DFT results

Within rev-vdW-DF2, the band of the N-N stretch of NH2 bonded to N (mixed with the skeletal bend at Mo bonded to four F and two N; one mode per cell) at the reacting site after the step N-MoF5* + N2H4 → N-MoF4(NHNH2)* + HF (earlier: MoF6 binds at N-H and loses F as HF; one surface proton had also moved) on β-Si3N4(0001) with 6.0 NH2 and 6.0 NH per nm² (1.5 nm² cell) (remark: not checked against measurements; the product may have lower forms) is found to have a surface-normal component of the infrared intensity per cell of 0.1 km/mol.

MoCl5* → MoCl4* + Cl* on Mo(110) precovered with 10.7 H/nm² (slab area 1.12 × 10⁻¹⁴ cm² per cell) was studied in harmonic transition-state theory on optB88-vdW//rev-vdW-DF2 (remark: the same calculation in rev-vdW-DF2 missed its lab check on clean surfaces' barriers; the saddle has no imaginary mode on a rigid slab; the layer rearranges into a higher form than its reference, and a lower one may exist; may be too fast, as any rise to the separated fragments isn't counted), where its log10 of the reactive uptake coefficient at 300 °C, excluding site blocking by the layer equals 0.0.

Within transition-state theory on ωB97M-V//r2SCAN+rVV10, the reaction MoO2Cl* + H2 → MoHO2* + HCl on amorphous TiO2 with an OH density of 4.1 per nm², holding the product of O-H* + MoO2Cl2 → O-MoO2Cl* + HCl (supercell area 1.46 nm², p_gas = 10 Pa) (remark: not checked against measurements; one patch of a glass that a learned potential made; the precursor's own reaction is doubtful) is found to have an Arrhenius activation energy Ea with the adsorbed state as initial state, T = 250 °C of 1.38 eV, a log10 of the rate constant from the adsorbed state in s⁻¹ at 250 °C of -4.1, a log10 of the rate constant of the reverse reaction in s⁻¹ at 250 °C of 4.6, an EA (Arrhenius) for volatile product desorption at 250 °C of 0.31 eV, a common logarithm of k_des in s⁻¹ for the volatile product at 250 °C of 12.1 and a log10 of the reaction probability per impingement at T = 250 °C of -16.4.

Within r2SCAN meta-GGA, TaNiAs [Pnma] (crystal structure from r2SCAN, cell edges b, a, c in order of increasing length) is found to have a ρλ along the a axis at constant λ of 45.0 ×10⁻¹⁶ Ω m², a product of bulk resistivity and electron mean free path for current along b, with constant mean free path of 50.9 ×10⁻¹⁶ Ω m², a resistivity–mean free path product for transport along c, constant-λ approximation of 51.5 ×10⁻¹⁶ Ω m² and a ρ·λ (constant-MFP model, with ρ taken as 3/Tr σ) of 49.0 ×10⁻¹⁶ Ω m².

chd adsorbed on Al-terminated RuAl(100) (chd: 1,3-cyclohexadiene) was studied in r2SCAN+rVV10//rev-vdW-DF2 (remark: the same calculation in rev-vdW-DF2 missed its lab check on binding energies), where its harmonic free energy of adsorption at 10 Pa and 200 °C equals -0.31 eV, its harmonic free energy of adsorption at 10 Pa and 300 °C equals -0.03 eV and its harmonic free energy of adsorption at 10 Pa and 400 °C equals 0.26 eV.

a 2-atom Ru cluster on α-cristobalite SiO2(101) with 4.9 F per nm² (unreacted with the surface) was studied in HSE06+D3(BJ)//r2SCAN+rVV10 (remark: the same calculation in r2SCAN+rVV10 missed its lab check; rests on an intact structure that is metastable against reacting with the surface), where its energy of the heaped or upright form less the flat-lying form equals 0.03 eV.

Within rev-vdW-DF2, CH3N(CH2)NH2(ads) → CH2N(CH2)NH2(ads) + H(ads) on the Ir(111) surface is found to have a dTS(C-H), breaking bond of 1.47 angstrom, a TS imaginary mode frequency with a frozen slab (absolute value) of 795 1/cm, a net Bader charge of the adsorbate at the transition state of 0.16 e and a ZPE difference between transition state and initial state of -0.14 eV.

the gas-phase reaction InCl2(NHEt) → InCl2(NH2) + C2H4 was studied in PBE0-D3(BJ) (remark: not checked against measurements), where its ΔH_rxn at 298 K equals 79.5 kJ mol⁻¹ and its ΔS_rxn at 298 K and 1 bar equals 157 J/(mol K).

The N-N pair (N_O–N_O) in A-lanthanum sesquioxide (ground-state configuration in each charge state) was studied in HSE06 hybrid DFT (remark: the pair may not be bound; not checked against measurements), where its lowest of the three principal elastic dipole components, charge -2, Fermi level pinned to the VBM (positive = lattice dilation) equals 3.4 eV, its middle eigenvalue of the elastic dipole tensor, charge state -2, EF at the valence band maximum (positive for lattice expansion) equals 10.0 eV and its largest principal value of the elastic dipole tensor in charge state -2 with the Fermi level at the VBM (positive for lattice expansion) equals 10.4 eV.

CH3NC(CH3)NCH* dissociation to CH3NC(CH3)N* + CH* over the Ru/Si-terminated CsCl-type RuSi(110) slab was studied in harmonic transition-state theory on rev-vdW-DF2 (remark: this method missed its lab check on barriers), where its log10 of the forward rate constant in s⁻¹ at 200 °C equals 3.2, its log10 of the forward rate constant in s⁻¹ at 300 °C equals 4.9, its log10 of the forward rate constant in s⁻¹ at 400 °C equals 6.1 and its log10 of the reverse rate coefficient in s⁻¹ per surface site at 300 °C, for unit coverages of the reacting species equals 5.4.

a pair of neutral Si and Cr atoms in vacuum (lowest-energy spin-unrestricted solution found) was studied in scalar-relativistic CCSD(T) (remark: unlike r2SCAN's), where its Nα − Nβ at R = 0.8 Å equals 2, its Nα − Nβ at R = 1.1 Å equals 2 and its Nα − Nβ at R = 1.2 Å equals 2.

Within HISS, oxygen interstitial (O_i) in a-In-Ga-Zn-O with In:Ga:Zn = 3:1:2 (site with a peroxo group for q = 0, binding Ga (1.86 Å) and In (2.27 Å) through one O, Zn (2.02 Å) and In (2.32 Å) through the other) (remark: a learned potential made the glass; not checked against measurements, and a related check on crystals missed; a single hole may be bound too weakly; one site in one model) is found to have a (0/-1) defect level below the bottom of the conduction band of 0.35 eV, a (-1/-2) defect level below the bottom of the conduction band of 1.36 eV, an acceptor ionization energy (0/-1) of 2.87 eV and a (-1/-2) defect level above the top of the valence band of 1.86 eV.

An In atom (bonded to 5 O; 3.24 Å from the defect) at interstitial H (charge +1; as a hydroxyl; nearest metals In at 2.5 Å, Zn at 2.5 Å, Zn at 2.5 Å, Ga at 2.9 Å and In at 3.2 Å) in a-InGaZnO (In:Ga:Zn = 1:1:2) was studied in r2SCAN meta-GGA (remark: not checked against measurements; a learned potential made the glass; without the cell's charged background, about 0.2 eV higher per unit of positive charge; with the core hole its sign may differ), where its initial-state In 1s core-level shift (CLS) from the mean In binding energy in the defect-free film equals 0.14 eV and its ΔEB(In 1s, initial state) with respect to the same site in the defect-free cell equals -0.16 eV.

Within optB88-vdW//rev-vdW-DF2, CNC(CH3)NC adsorbed on Co(0001) (remark: the same calculation in rev-vdW-DF2 missed its lab check) is found to have a formation energy referenced to gas-phase CH4, NH3 and H2 of 5.12 eV.

Within r2SCAN+rVV10, the etch reaction 1/2 Cr2O3(s) + 3 Hhfac(g) → Cr(hfac)3(g) + 1.5 H2O(g) of bulk solid Cr2O3 [R-3c] is found to have a total reaction energy per atom removed of -0.72 eV.

polar orthorhombic (Pca21) Hf0.5Zr0.5O2 with Ti on 6.25% of the cation sites ((111) film, biaxial strain ε = +2%, one Hf15Zr15Ti2O64 quasirandom cell, lowest-lying unconstrained +P to −P path found, 32 f.u.) was studied in DFT (PBEsol) (remark: not checked against measurements), where its energy barrier for polarization reversal equals 33.0 meV per formula unit.

Within optB88-vdW//rev-vdW-DF2, Al(CH3)2Cl(ads) → Al(CH3)2(ads) + Cl(ads) on the W(110) surface (remark: this method puts whole depositions too far uphill) is found to have a reaction energy relative to isolated adsorbed species, without coadsorbate interactions of -0.26 eV.

Within r2SCAN+rVV10//rev-vdW-DF2, an adlayer of chd on Ru(10-15) (1.35 nm² cell, chd: 1,3-cyclohexadiene) (remark: not checked against measurements; a forced packing, past saturation) is found to have an average binding energy per adsorbate at 3.7 per nm², with negative meaning bound of -2.09 eV.

Within scalar-relativistic MP2, an isolated pair of neutral Ne and Xe atoms (lowest electronic state found, head-on collision, by centre-of-mass energy) (remark: the same calculation in r2SCAN missed its lab check on noble gases' repulsion below 80 eV) is found to have a r_min at 1000 eV of 0.509 angstrom and a r_min at 3000 eV of 0.3378 angstrom.

Mg incorporated on the In sublattice (Mg_In) in bixbyite diindium trioxide (1 × 10²⁰ cm⁻³ defects in the +1 charge state on C2 indium sites, excluding phonon scattering by free carriers) was studied in HSE06 (partly with r2SCAN force constants) + T-matrix and Boltzmann transport (remark: the same calculation in r2SCAN missed its lab check on dopants that give free carriers; the defect's scattering is probably a little low), where its lattice contribution to the thermal conductivity at 200 K equals 17.7 W m⁻¹ K⁻¹, its lattice contribution to the thermal conductivity at 400 K equals 8.39 W m⁻¹ K⁻¹ and its lattice contribution to the thermal conductivity at 600 K equals 5.81 W m⁻¹ K⁻¹.

An In atom (neighbours O at 2.09, 2.14 and 2.15 Å; nearest metal Ga at 2.95 Å; 1.79 Å from the defect) with the most spin in its sphere at an O vacancy holding one H (charge 0; as H on metal; the missing O was bonded to 2 In and 1 Ga; nearest metals Ga at 1.6 Å, In at 1.8 Å, In at 3.2 Å, Ga at 3.2 Å and Zn at 3.5 Å) in a-InGaZnO (In:Ga:Zn = 2:1:2) was studied in LAK on r2SCAN geometries (remark: a learned potential made the glass; this form is never the stable one in HSE06), where its s-orbital spin population in the atom's PAW sphere equals 0.181 electrons, its np↑ − np↓ within the atomic PAW sphere equals 0.105 electrons and its local d spin magnetization in the PAW sphere equals -0.005 electrons.

yttrium-doped wurtzite AlN, 8.33% of cation sites, column-ordered along the c direction (free of stress, Al44Y4N48 per cell, coherent 180° polarization switching through the hexagonal layered form) was studied in r2SCAN+rVV10 (remark: not checked against measurements), where its energy barrier for polarization reversal equals 287.1 meV per formula unit and its relative energy of the reversed state (initial state = 0, dopants not redistributed) equals 0.0 meV per formula unit.

Within optB88-vdW//rev-vdW-DF2, the (010) surface of ZrSi2 [Cmcm] (outer planes as cut: Si/Si/Zr/Si2 at depths of 0.0/1.6/2.3/4.5 Å, axes: 3.7 × 14.8 × 3.7 Å) (remark: not checked against measurements) is found to have a surface energy σ (at mid-range chemical potentials) of 1.92 J/m².

wurtzite AlN with Zn on 16.7% of the cation sites and Hf on 16.7% of the cation sites ((0001) film at +1% biaxial strain, one quasi-random Al32Zn8Hf8N48 cell) was studied in DFT-LDA (remark: not checked against measurements), where its a lattice parameter equals 3.225 angstrom and its unit-cell dimension along the c axis equals 4.955 angstrom.

a Zn vacancy containing 2 extra H near the interface of an amorphous Al2O3 film on amorphous InGaZn4O7 (a-InGaZn4O7 side of interface 1, d = 2.4 Å) was studied in TASK (remark: one site in one model; shallow levels aren't counted), where its stable charge state across the a-InGaZn4O7 band gap equals 0.00 e.

Within HSE06-D3//r2SCAN+rVV10, thiophene adsorbed on Si(100)-(2×1), with one OH and one H on each dimer, and every OH on the same side of the row (molecular adsorption, coverage 0.85 nm⁻²) (remark: not checked against measurements) is found to have an energy of adsorption, negative when adsorption is favorable of -0.49 eV.

a coherent rutile TiO2/ZrO2 multilayer with periodic (001) stacking (3 and 1 cation planes in turn, stress-free, space group Imma) was studied in DFT (PBEsol) (remark: not checked against measurements), where its min. optical phonon freq. at Γ (24 atoms/cell, no NAC) equals 48 1/cm and its frequency of the highest zone-center optical mode (24 atoms per cell, no LO/TO splitting) equals 797 1/cm.

Within r2SCAN meta-GGA, a Ga atom (bonded to 4 O; 2.64 Å from the defect) at an O vacancy (charge +2; the missing O was bonded to 2 In and 1 Ga; nearest metals In at 2.4 Å, Ga at 2.6 Å, Ga at 2.8 Å, In at 3.0 Å and Ga at 3.2 Å) in a-InGaZnO (In:Ga:Zn = 1:2:1) (remark: not checked against measurements; a learned potential made the glass; without the cell's charged background, about 0.2 eV higher per unit of positive charge; with the core hole its sign may differ) is found to have an initial-state Ga 1s core-level shift (CLS) from the mean Ga binding energy in the defect-free film of -0.05 eV and a ΔEB(Ga 1s, initial state) with respect to the same site in the defect-free cell of 0.21 eV.

Hg incorporated on the Ga sublattice (Hg_Ga) in InGaZnO4 (indium gallium zinc oxide) [P2/m] (cation-ordered structure, total magnetic moment 1 μB for q = 0 and 0 μB for q = -1) was studied in DD-r2SCAN, where its mass-weighted atomic displacement between the relaxed 0 and -1 charge states equals 2.26 amu^½ Å and its maximum atomic displacement between charge states 0 and -1 equals 0.17 angstrom.

Within DFT (PBEsol), polar orthorhombic (Pca21) Hf0.25Zr0.75O2 with uncompensated vacancies on 6.25% of the O sites (stress-free, one quasi-random Zr24Hf8O60 cell) (remark: not checked against measurements) is found to have a polycrystalline bulk modulus in the Hill approximation of 194 GPa and a Hill-averaged shear modulus of 98 GPa.

Within r2SCAN + T-matrix and Boltzmann transport, Cd incorporated on the Si sublattice (Cd_Si) in 3C-carborundum (charge state -2, free-carrier scattering neglected) (remark: this method missed its lab check on dopants that give free carriers; the defect's scattering is probably a little low; may not be converged in the phonon mesh; rough, as it's largely extrapolated to long waves) is found to have a lattice thermal conductivity (LTC) with 1 × 10^21 defects/cm^3 at T = 300 K of 69.6 W m⁻¹ K⁻¹.

the formation of F⁻ and neutral ZrF3(thf) by DEA to ZrF4(thf) in the gas phase (thf: tetrahydrofuran) was studied in PBE0-D3(BJ)//ωB97X-D3(BJ) (remark: not checked against measurements), where its thermochemical threshold at 0 K equals 3.39 eV.